H-terminated Si(110) (one H per surface Si) after addition of 4.8 HCl per nm², recoil ejection of SiHCl2 from the surface, center-of-mass impulse on SiHCl<sub>2</sub> along the outward normal, with its Si atom 1.91 Å below the highest atom and 1 Si-Si bond to the substrate, cell area 1.25 nm², T = 0 K by DFT-r2SCAN → length of its Si-Si bond to the surface (before the kick) 2.33 Å, mean r(Si-Cl) in the group before the kick 2.05 Å, Si–H distance inside the group before the recoil kick 1.47 Å, net Bader charge on the group before the kick -0.19 e